DFT results

1. the reaction MoOCl4* + SiH3* → MoOCl3* + SiH3Cl* on Si-terminated Mo3Si(110): RPBE//rev-vdW-DF2 (remark: further bonds break past the saddle) activation barrier with respect to the separately adsorbed reactants 0.66 eV
2. the reaction Al(CH3CH(CH2)CH3)2Cl* → Al(CH3CH(CH2)CH3)Cl* + CH3CH(CH2)CH3* on Al-terminated γ-TiAl(110): r2SCAN+rVV10//rev-vdW-DF2 (remark: this method puts whole depositions too far uphill; the slab's lower magnetic state isn't used) ΔE_rxn (species adsorbed separately) -0.01 eV
3. amorphous Si3N4 with 4.3 NH2 and 4.3 NH per 100 Å² of surface, reaction C4H7O2* + H2 → nPrCOOH + H* at a full inhibitor layer of butanoic acid (bound by nPrCOOH + NH2* → C4H7O2* + NH3; 4.3 per nm²), surface cell area 1.16 nm², p = 10 Pa: transition-state theory on r2SCAN+rVV10 (remark: this method missed its lab check on layers' densities and losses; its edge-sharing tetrahedra may be unusually reactive; one patch of a glass that a learned potential made; the loss may only thin the layer; the slab has a lower form) log10(r_net / s⁻¹) per site at 150 °C, competing reactions neglected -19.7, log10(r_net / s⁻¹) per site at 250 °C, competing reactions neglected -15.5, log10(r_net / s⁻¹) per site at 350 °C, competing reactions neglected -12.7, log10(r_net / s⁻¹) per site at 450 °C, competing reactions neglected -10.6
4. monoclinic (P21/c) HfO2 with Sr on 3.12% of the cation sites and compensating vacancies on 1.56% of the O sites, clamped to the polar phase's (001) plane at -3% biaxial strain, in its own lowest orientation, one quasi-random Hf31SrO63 cell: DFT (PBEsol) (remark: not checked against measurements) average low-frequency dielectric constant at constant strain 17.4, clamped out-of-plane static dielectric constant with the long axis normal to the film and the 2-fold axis in-plane 15.2, mean electronic dielectric constant 4.97, smallest eigenvalue of the static ε_r tensor at zero strain change 14.8, intermediate principal component of the static permittivity tensor (clamped) 18.2, ε_max^S (static, largest principal value) 19.1
5. zinc blende Ge0.5Si0.5, Sn at the Ge position (SnGe), ordered approximant, zero net defect charge: HSE06 (partly with r2SCAN force constants) + T-matrix and Boltzmann transport (remark: the same calculation in r2SCAN missed its lab check; the real, disordered material conducts heat much less well) number density of defects degrading the 300 K lattice thermal conductivity by 10% 8.1e+18 cm⁻³, number density of defects degrading the 300 K lattice thermal conductivity by 50% 1.4e+20 cm⁻³
6. the reaction SiClF3* → SiF3* + Cl* on Ni-terminated δ-Ni2Si(100) (axes b < a < c): RPBE//rev-vdW-DF2 E_TS relative to the gas-phase reactant 0.63 eV
7. the aqueous cleavage of the Si-Si bond of SiHF2-SiH3 (a cluster model of silicon) by water, 3 further explicit waters, in pure water, associative path: ωB97M-V/C-PCM//B3LYP-D4 (remark: this method missed its lab check) maximum Gibbs energy rise from the reactants or any minimum to a later transition state at 25 °C 97.3 kJ/mol, decadic logarithm of the Eyring–Polanyi rate per bond in s⁻¹ at 25 °C in neat water -4.2
8. IrSi(011) surface reaction cyclo[CH(SiCl2)CHCHCHCH]* → cyclo[CH(SiCl)CHCHCHCH]* + Cl* (silicon termination, unit cell with b < a < c): RPBE//rev-vdW-DF2 forward barrier E_a,fwd, referenced to the adsorbed reactant 0.34 eV